DFT results

Q: What does r²SCAN give for the Ti-Pd-Cu compound TiPd12Cu3 in P4/mmm?
A: The absorption of a small sphere in water (400 to 700 nm) is 14 μm²/μm³ and the absorption of a small sphere in water (700 to 1350 nm) is 3.4 μm²/μm³.